DFT results

Within DFT-PBE, H-LaBO₃ (+2% axial strain in the [001] direction) is found to have a harmonic mean of the directional hole effective masses of 1.442 mₑ, a strain energy of 1.046 meV per atom and a uniaxial stress σ (positive in tension) of 1.451 GPa. HgCd₄S₅ (R3m) was studied in DFT-PBEsol, where its harmonic mean of the directional hole effective masses equals 0.222 mₑ, its G_VRH equals 17.11 GPa, its Young's modulus E in the Hill approximation equals 46.97 GPa, its elastic modulus C11 equals 86.27 GPa and its elastic modulus C12 equals 53.29 GPa. KScZr₂O₆ (Amm2) was studied in revTPSS, where its harmonic mean of the directional hole effective masses equals 1.796 mₑ. YSc₃InN₅ (R3m) was studied in DFT-PBE, where its harmonic mean of the directional hole effective masses equals 0.416 mₑ, its G_VRH equals 117.9 GPa, its Young's modulus E in the Hill approximation equals 290.5 GPa, its elastic modulus C11 equals 358.8 GPa and its elastic modulus C12 equals 100.6 GPa. ScTaO₄ (Cmc2₁) was studied in SCAN (remark: doubtful), where its harmonic mean of the directional hole effective masses equals 1.956 mₑ. Within DFT-PBEsol, CsTlSnF₆ (P3m1) (remark: doubtful) is found to have a harmonic mean of the directional hole effective masses of 2.976 mₑ. rhombohedral perovskite AlLaO₃ was studied in DFT-PBEsol (remark: doubtful), where its harmonic mean of the directional hole effective masses equals 1.614 mₑ. Within TPSS, SrMg₂Bi₂ (P3̄m1) is found to have a harmonic mean of the directional hole effective masses of 0.109 mₑ. Within PBE+D3(BJ), InGa3Se2S2 (P3m1) (at 4 GPa) is found to have a harmonic mean of the directional hole effective masses of 0.273 mₑ. Within DFT-PBE, Li16Ta2N8O (R-3) is found to have a harmonic mean of the directional hole effective masses of 2.829 mₑ. Within DFT-PBE, PbZrO2Se (P4mm) (+1% biaxial strain in the (100) plane) is found to have a harmonic mean of the directional hole effective masses of 0.646 mₑ, a strain energy of 1.647 meV per atom and an average in-plane stress (tensile positive) of 1.361 GPa. Within DFT (LDA), delafossite ScCuO₂ (R3̄m) (at 4.5 GPa) (remark: doubtful) is found to have a harmonic mean of the directional hole effective masses of 0.849 mₑ. InAl3N4 (P3m1) (at 4 GPa) was studied in DFT-PBEsol, where its harmonic mean of the directional hole effective masses equals 0.709 mₑ. K₂HfF₆ (C2/c) ((001) in-plane biaxial strain of -1%) was studied in DFT-PBEsol (remark: doubtful), where its harmonic mean of the directional hole effective masses equals 7.370 mₑ. InAl₇N₈ (P3m1) (lattice parameters set to GaAl₇N₈ values) was studied in DFT-PBEsol, where its harmonic mean of the directional hole effective masses equals 0.832 mₑ. BaZrO₃ (I4/mcm) was studied in DFT-PBEsol (remark: doubtful), where its harmonic mean of the directional hole effective masses equals 1.363 mₑ. MgZn5O6 (Cm) (-3% uniaxial strain along [100]) was studied in DFT-PBEsol, where its harmonic mean of the directional hole effective masses equals 0.568 mₑ, its strain energy equals 3.927 meV per atom and its uniaxial stress σ (positive in tension) equals -3.347 GPa. Bi₂S₃ (Pnma) (+2% axial strain in the [010] direction) was studied in DFT (LDA), where its harmonic mean of the directional hole effective masses equals 1.145 mₑ. As measured, ZnO (P63mc) has a hole mass of 0.59 m_e (overall value). rock-salt ZnO (Fm3̄m) was studied in WC (remark: doubtful), where its harmonic mean of the directional hole effective masses equals 0.761 mₑ. Sr₂HfTiO₆ (Pmm2) ([010]–[100] shear strain: +1.5%) was studied in DFT-PBEsol (remark: doubtful), where its harmonic mean of the directional hole effective masses equals 1.304 mₑ. scheelite-type NaO₄I was studied in DFT-PBE (remark: doubtful), where its harmonic mean of the directional hole effective masses equals 6.622 mₑ. An isolated sheet of SiP (biaxially strained in plane by +2%) was studied in DFT (r2SCAN), where its harmonic mean of the directional hole effective masses equals 1.326 mₑ. Within PBE+D3, In₂GaAlO₆ (P6̄m2) is found to have a harmonic mean of the directional hole effective masses of 1.810 mₑ. Within DFT (r2SCAN), Lu₂Si₂O₇ (Fd3̄m) (+0.5% axial strain in the [110] direction) (remark: doubtful) is found to have a harmonic mean of the directional hole effective masses of 1.343 mₑ.